Computed values

Task: estimate the rSCAN result for a 2D form of ordered MoS$_{0.5}$Se$_{1.5}$ (remark: doubtful).
Answer: ionization potential 5.92 eV

Task: estimate the PET-OMAD-S (machine-learned potential) result for YSc3Al2N6 [P-3m1].
Answer: E$_{rel}$ (reference: P3m1 ordering, 17% unlike pairs) 4.414 meV/atom

Q: What does DFT-PBE give for fcc molybdenum (remark: doubtful)?
A: The electronic density of states near the Fermi level (within about 0.2 eV) is 1.290 states/eV per atom.

Q: What does rev-vdW-DF2 give for Sb2 Se2 Sn1 Te2 [R3m]?
A: The atomic volume is 29.7 Å³/atom.

Q: What does DFT-HSE06 give for cubic cadmium selenide [F$\bar{4}$3m] (at a pressure of 6 GPa)?
A: The calculated bandgap energy is 1.47 eV.
In experiments on CdSe (zincblende, F-43m) at ambient pressure, the band gap is 1.67 eV.

Q: What does DFT-PBEsol give for ordered Ta$_{0.5}$Nb$_{0.5}$B [Amm2]?
A: The electronic density of states near the Fermi level (within about 0.2 eV) is 0.221 states/eV per atom and the average v$_{F}$ is 6.093 10⁵ m/s.

Q: What does MACE-MPA-0 (machine-learned potential) give for YNbO$_{4}$ (yttrium niobate) [P$\bar{4}$m2] (remark: without LO-TO splitting)?
A: The highest optical phonon frequency at Γ is 630 cm-1.
Experimentally, YNbO4 (M fergusonite (monoclinic), C2/c) has a highest zone-centre phonon of 815 cm⁻¹ (powder, Raman-active modes only, Raman spectroscopy).

Q: What does DFT-r2SCAN give for spinel Y$_{2}$CdS$_{4}$ [Fd$\bar{3}$m]?
A: The electron effective mass is 0.26 m0.

Q: What does DFT-PBE give for a 2D form of Nb1 S1 Se3 W1?
A: The electronic density of states near the Fermi level (within about 0.2 eV) is 0.628 states/eV per atom.

Q: What does PBE+D3(BJ) give for Bi1 Te4 V1 [P$\bar{6}$m2] (in the BiTaTe$_{4}$ lattice)?
A: The electronic density of states near the Fermi level (within about 0.2 eV) is 0.591 states/eV per atom, the degree of spin polarisation around E$_{F}$ is -20.11 % and the maximum local spin moment is 0.932 Bohr magnetons.

Task: estimate the SCAN result for Ni2 Pd1 Sn1 [Fm$\bar{3}$m].
Answer: calculated bandgap energy 0.00 eV

Task: estimate the GFN1-xTB (tight binding) result for CuAu-ordered InGaP2 [P-4m2].
Answer: G$_{VRH}$ 32.26 GPa, Hill-averaged Young's modulus 84.23 GPa, elastic modulus C$_{11}$ 120.7 GPa, elastic modulus C$_{12}$ 38.39 GPa, elastic modulus C$_{13}$ 57.21 GPa and elastic modulus C$_{33}$ 102.8 GPa